Boltzmann equation in r2SCAN predicts that RuOs2GaAlSi3 (P-1) (temperature: 300) has an average frequency-normalised phonon broadening at 300 K at the r2SCAN level of 1.1 % and a coherence fraction κ_C/(κ_P + κ_C) at 300 K from r2SCAN BTE calculations of 8.74 %.
Boltzmann equation in r2SCAN gives tetragonal ordered In₁.₇₅Al₀.₂₅O₃ (I4₁/acd, #142) (temperature: 300) an average frequency-normalised phonon broadening at 300 K at the r2SCAN level of 15.6 %.
Boltzmann equation in r2SCAN predicts that trigonal lithium vanadium disulfide (P31m, #157) has an average frequency-normalised phonon broadening at 300 K at the r2SCAN level of 2.6 %.
Boltzmann equation in r2SCAN gives monoclinic Bi1 Nb3 Ni1 O13 Pb3 (Cc, #9) (temperature: 300) an average frequency-normalised phonon broadening at 300 K at the r2SCAN level of 7.5 % and a relative coherence contribution to the lattice thermal conductivity at 300 K (r2SCAN) of 79 %.
Boltzmann equation in r2SCAN gives cubic palladium difluoride (Pa-3, #205) (temperature: 300) an average frequency-normalised phonon broadening at 300 K at the r2SCAN level of 1.2 % and a coherence fraction κ_C/(κ_P + κ_C) at 300 K from r2SCAN BTE calculations of 2.45 %.